monoclinic In4SbAs3 (space group P21/m, No. 11) by r²SCAN+rVV10 => magnetic moment 0.0 μB per atom
monoclinic Al9GaIn2Sb12 (space group Pm, No. 6) by r²SCAN+rVV10 => magnetic moment 0.0 μB per atom
triclinic In8Ge6O28BP (space group P1, No. 1) by DFT-r2SCAN => magnetic moment 0.0 μB per atom
tetragonal Ag2Sr2SeSF2 (space group P4mm, No. 99) by DFT-HSE06 => magnetic moment 0.0 μB per atom